Crystal & Symmetry & Case & Method & Remark & Result \\
\hline
orthorhombic SrPbGeSe4 & #40 & applied [100]–[010] shear of +3.6% & r²SCAN & - & avg. NN distance rNN 2.547 Å; shortest bond length from Se to its first coordination sphere 2.364 Å; longest Se–X distance (X = first-shell neighbor) 2.377 Å \\
hexagonal CeV2 & #191 & same cell size and shape as LuV2 & GGA-PBEsol & - & avg. NN distance rNN 2.711 Å; average nearest-neighbor distance at the 14-coordinate Ce site 2.977 Å \\
NbSn2S6 & C2/m & on the lattice of VSn2S6 & r²SCAN+D3(BJ) & - & avg. NN distance rNN 2.494 Å; average nearest-neighbor distance at the 6-coordinate Nb site 2.481 Å \\
SnSeTe & - & free-standing 2D crystal, both in-plane lattice constants changed by +1% & r²SCAN+rVV10 & - & avg. NN distance rNN 2.819 Å; thickness d from the bottommost to the topmost atom 9.960 Å; shortest bond length from Se to its first coordination sphere 2.772 Å; longest Se–X distance (X = first-shell neighbor) 2.772 Å \\
tetragonal Sc2TiPd & #123 & same cell size and shape as Sc2ZrPd & r²SCAN & - & avg. NN distance rNN 2.955 Å; average nearest-neighbor distance at the 14-coordinate Ti site 3.282 Å \\
orthorhombic CuNi & #51 & same cell size and shape as CuPt & GGA-PBEsol & - & avg. NN distance rNN 2.578 Å; average nearest-neighbor distance at the 12-coordinate Ni site 2.655 Å \\
tetragonal ZrNi2Si2 & #139 & applied [100]–[001] shear of +6.75% & r²SCAN & - & avg. NN distance rNN 2.344 Å; shortest bond length from Si to its first coordination sphere 2.221 Å; longest Si–X distance (X = first-shell neighbor) 2.329 Å \\
orthorhombic CoNiInSb & #51 & (100) plane strained biaxially by +3%, remaining dimensions unchanged & GGA-PBEsol & - & avg. NN distance rNN 2.560 Å; shortest bond length from Ni to its first coordination sphere 2.493 Å; longest Ni–X distance (X = first-shell neighbor) 2.674 Å \\
trigonal Ni5Cu3In4 & #156 & same cell size and shape as Ni5Ag3In4 & r²SCAN & - & avg. NN distance rNN 2.651 Å; average nearest-neighbor distance at the 14-coordinate Cu site 2.897 Å \\
Hf7Co6 & R-3m & on the lattice of Nb7Co6 & r²SCAN & - & avg. NN distance rNN 2.539 Å; Hf-site bond distance averaged over the first neighbor shell 2.831 Å \\
tetragonal Hf2Cu2PbSiAs2 & #115 & same cell size and shape as Hf2Cu2GeSiAs2 & r²SCAN & - & avg. NN distance rNN 2.568 Å; average nearest-neighbor distance at the 8-coordinate Pb site 2.750 Å \\
rhombohedral CrHgO2 & #166 & spin spiral with a rotation angle of 90° & GGA-PBEsol & - & avg. NN distance rNN 2.116 Å \\
rhombohedral Co3Si2 & #166 & same cell size and shape as Co3Ge2 & GGA-PBEsol & - & avg. NN distance rNN 2.344 Å; Si-site bond distance averaged over the first neighbor shell 2.407 Å \\
orthorhombic Al3N2As & #36 & (001) plane strained biaxially by +2.25%, remaining dimensions unchanged & HSE & - & avg. NN distance rNN 2.028 Å; shortest bond length from N to its first coordination sphere 1.931 Å; longest N–X distance (X = first-shell neighbor) 1.996 Å \\
monoclinic C5FeTe5 & #15 & same cell size and shape as C5FeSe5 & r²SCAN+rVV10 & - & avg. NN distance rNN 1.762 Å; Te-site bond distance averaged over the first neighbor shell 2.009 Å \\
tetragonal MnPt5Sb & #123 & same cell size and shape as MnCu5Sb & GGA-PBEsol & - & avg. NN distance rNN 2.531 Å; Pt-site bond distance averaged over the first neighbor shell 2.608 Å \\
rhombohedral CdSnSi2O6 & #148 & same cell size and shape as MgSnSi2O6 & r²SCAN+rVV10 & - & avg. NN distance rNN 1.844 Å; average nearest-neighbor distance at the 3-coordinate Cd site 2.091 Å \\
monoclinic Hf2ZrSe4Te2 & #8 & same cell size and shape as Hf2TiSe4Te2 & r²SCAN+D3(BJ) & - & avg. NN distance rNN 2.690 Å; average nearest-neighbor distance at the 6-coordinate Zr site 2.743 Å \\
rhombohedral Ta4C3P & #166 & same cell size and shape as Zr4C3P & r²SCAN & - & avg. NN distance rNN 2.364 Å; Ta-site bond distance averaged over the first neighbor shell 2.334 Å \\
monoclinic FeGaO4 & #14 & same cell size and shape as RuGaO4 & r²SCAN & - & avg. NN distance rNN 1.885 Å; average nearest-neighbor distance at the 6-coordinate Fe site 1.901 Å \\
monoclinic Cr2TiNbN4 & #8 & - & GGA-PBEsol & doubtful: the cell's symmetry or starting geometry may have kept it from a lower structure & avg. NN distance rNN 2.050 Å \\
rhombohedral ordered Mg0.6Hg0.4Se0.2Te0.8 & #160 & same cell size and shape as Cd3Hg2SeTe4 & HSE & - & avg. NN distance rNN 2.792 Å; average nearest-neighbor distance at the 4-coordinate Mg site 2.798 Å \\
cubic LaN & #225 & same cell size and shape as ThN & r²SCAN & - & avg. NN distance rNN 2.585 Å; average nearest-neighbor distance at the 6-coordinate La site 2.585 Å \\
HfTaSnS6 & P3m1 & on the lattice of HfTaSnSe6 & r²SCAN+D3(BJ) & - & avg. NN distance rNN 2.558 Å; average nearest-neighbor distance at the 3-coordinate S site 2.558 Å \\
tetragonal BaLa2N2 & #139 & same cell size and shape as BaY2N2 & r²SCAN & - & avg. NN distance rNN 2.632 Å; average nearest-neighbor distance at the 4-coordinate La site 2.383 Å \\
cubic TiPt4Cu & #216 & same cell size and shape as TiCo4Cu & GGA-PBEsol & - & avg. NN distance rNN 2.428 Å; average nearest-neighbor distance at the 6-coordinate Pt site 2.299 Å \\
tetragonal Mo2FePt9 & #123 & same cell size and shape as Cr2FePt9 & r²SCAN & - & avg. NN distance rNN 2.739 Å; average nearest-neighbor distance at the 12-coordinate Mo site 2.758 Å \\
tetragonal PdNiIn4 & #123 & same cell size and shape as PdAuIn4 & r²SCAN & - & avg. NN distance rNN 2.783 Å; average nearest-neighbor distance at the 8-coordinate Ni site 2.771 Å \\
2H-Si & - & (11-20) plane strained biaxially by -3.6%, remaining dimensions unchanged & r²SCAN & - & avg. NN distance rNN 2.289 Å; shortest bond length from Si to its first coordination sphere 2.289 Å; longest Si–X distance (X = first-shell neighbor) 2.307 Å \\
monoclinic Sb4GaP3As2 & #8 & same cell size and shape as In4GaP3As2 & GGA-PBEsol & - & avg. NN distance rNN 2.498 Å; average nearest-neighbor distance at the 4-coordinate Sb site 2.683 Å \\
hexagonal AlPO4 & #181 & (0001) plane strained biaxially by +2%, remaining dimensions unchanged & r²SCAN & - & avg. NN distance rNN 1.567 Å; shortest bond length from Al to its first coordination sphere 1.753 Å; longest Al–X distance (X = first-shell neighbor) 1.753 Å \\
orthorhombic V2CuSi & #40 & same cell size and shape as V2CuGa & r²SCAN & - & avg. NN distance rNN 2.399 Å; average nearest-neighbor distance at the 12-coordinate Si site 2.651 Å \\